Calculated properties

* a-GaZnO (Ga:Zn = 1:1), O atom (bonded to 2 Ga and 1 Zn; 2.59 Å from the defect) at an O vacancy (charge 0; the missing O was bonded to 2 Ga and 1 Zn; nearest metals Ga at 1.4 Å, Zn at 1.8 Å, Ga at 2.0 Å, Zn at 3.1 Å and Zn at 3.2 Å): r2SCAN meta-GGA (remark: not checked against measurements; a learned potential made the glass; with the core hole its sign may differ) initial-state O 1s binding-energy shift (relative to its element's mean in the defect-free film) -0.42 eV, initial-state O 1s binding-energy shift (relative to the same atom without the defect) 0.26 eV
* a-InZnO (In:Zn = 5:1), O atom (bonded to 3 In; to 4 In without the defect; 2.58 Å from the defect) at an O vacancy holding one H (charge +1; as H on metal; the missing O was bonded to 2 In and 1 Zn; nearest metals Zn at 1.9 Å, In at 2.2 Å, In at 2.6 Å, Zn at 2.7 Å and In at 3.3 Å): r2SCAN meta-GGA (remark: not checked against measurements; a learned potential made the glass; includes a lasting rearrangement of the glass; without the cell's charged background, about 0.2 eV higher per unit of positive charge; with the core hole its sign may differ) initial-state O 1s binding-energy shift (relative to its element's mean in the defect-free film) -0.33 eV, initial-state O 1s binding-energy shift (relative to the same atom without the defect) -0.30 eV